Simulation summary

We ran r2SCAN+rVV10 on a shorted capacitor of wurtzite Ga0.67Sc0.33N (0001) between Rh-ended RhAl(001) electrodes (8 cation planes thick, ordered alloy with zigzag chains of the rarer cation, CsCl-type RhAl strained to fit the film, abrupt single-domain model, at the interface that the polarization points toward) (remark: not checked against measurements) and found that its Sc(film)–Rh(electrode) contacts per unit interface area is 14.1 per nm², its minimum distance between Sc in the film and Rh in the electrode is 2.62 angstrom, its ⟨d⟩ of Sc(film)–Rh(electrode) contacts is 3.08 angstrom, its Sc(film)–Al(electrode) contacts per unit interface area is 1.2 per nm², its minimum distance between Sc in the film and Al in the electrode is 3.49 angstrom and its ⟨d⟩ of Sc(film)–Al(electrode) contacts is 3.49 angstrom.